- amorphous 2:1:1 indium-gallium-zinc oxide, In atom (bonded to 5 O; 3.81 Å from the defect) at an O vacancy holding two H (charge 0; as two H on metals; the missing O was bonded to 2 In and 2 Zn; nearest metals Zn at 2.0 Å, In at 2.1 Å, In at 2.2 Å, Zn at 2.5 Å and Zn at 3.4 Å): LAK on r2SCAN geometries (remark: such values missed their lab check, which had only other elements; a learned potential made the glass; the sign means little, as η is near 1) quadrupole coupling C_Q of ¹¹⁵In 181 MHz
- a-InGaZnO4 cooled at a rate of 270 × 10¹² K/s, In atom (bonded to 5 O at 2.06 to 2.22 Å), sample 8, generated by quenching, no defect introduced: r2SCAN (remark: such values missed their lab check, which had only other elements; a learned potential made the glass) quadrupole coupling C_Q of ¹¹⁵In -216 MHz, field-gradient asymmetry η 0.54
- a-InGaO (In:Ga = 3:1), In atom (bonded to 5 O; 3.90 Å from the defect) at an O vacancy (charge +2; the missing O was bonded to 1 In and 2 Ga; nearest metals Ga at 2.1 Å, In at 2.3 Å, Ga at 2.8 Å, In at 3.4 Å and Ga at 3.4 Å): HSE06 on r2SCAN geometries (remark: such values missed their lab check, which had only other elements; a learned potential made the glass; includes a lasting rearrangement of the glass; the sign means little, as η is near 1) quadrupole coupling C_Q of ¹¹⁵In -174 MHz
- amorphous 4:1:1 indium-gallium-zinc oxide, In atom (bonded to 5 O at 2.02 to 2.29 Å), sample 1, generated by quenching, no defect introduced: r2SCAN (remark: such values missed their lab check, which had only other elements; a learned potential made the glass) quadrupole coupling C_Q of ¹¹⁵In -242 MHz, field-gradient asymmetry η 0.85
- amorphous 2:2:1 indium-gallium-zinc oxide, In atom (neighbours O at 2.13, 2.14, 2.16, 2.22 and 2.25 Å; H at 1.87 Å; nearest metal Ga at 3.07 Å; 1.87 Å from the defect) at interstitial H (charge -1; as H on metal; nearest metals In at 1.9 Å, In at 2.0 Å, In at 2.8 Å, In at 3.1 Å and In at 3.4 Å): HSE06 on r2SCAN geometries (remark: such values missed their lab check, which had only other elements; a learned potential made the glass; usually not the lowest form at this charge; the sign means little, as η is near 1) quadrupole coupling C_Q of ¹¹⁵In 126 MHz, field-gradient asymmetry η 0.96
- a-InGaO (In:Ga = 1:1), In atom (bonded to 6 O; 3.98 Å from the defect) at an O vacancy holding two H (charge 0; as two H on metals; the missing O was bonded to 2 In and 1 Ga; nearest metals Ga at 1.9 Å, In at 2.1 Å, In at 2.2 Å, Ga at 3.6 Å and In at 3.7 Å): LAK on r2SCAN geometries (remark: such values missed their lab check, which had only other elements; a learned potential made the glass) quadrupole coupling C_Q of ¹¹⁵In 229 MHz
- amorphous form of In2O3, In atom (bonded to 6 O at 2.16 to 2.30 Å), sample 1, generated by quenching, no defect introduced: r2SCAN with semicore states (remark: such values missed their lab check, which had only other elements; a learned potential made the glass) quadrupole coupling C_Q of ¹¹⁵In -143 MHz
- a-InZnO (In:Zn = 1:1), In atom (bonded to 6 O; 3.12 Å from the defect) at interstitial H (charge -1; as H on metal; nearest metals Zn at 1.7 Å, Zn at 1.8 Å, In at 2.8 Å, Zn at 2.9 Å and Zn at 3.1 Å): HSE06 on r2SCAN geometries (remark: such values missed their lab check, which had only other elements; a learned potential made the glass; usually not the lowest form at this charge) quadrupole coupling C_Q of ¹¹⁵In 239 MHz